Calculated properties

Crystal	Symmetry	System	Theory	Molecular H$_{2}$ adsorption energy (DFT, r2SCAN) [eV]
In$_{5}$P$_{3}$Te$_{3}$	#25	(0 1 0) facet	DFT (r2SCAN)	-0.07